Calculated properties

crystal	space group	case	theory	density of states within about 0.2 eV of the Fermi level [states/eV per atom]
Si4GeSn3	P2	+2% uniaxial strain along [010]	vdW-DF	0.023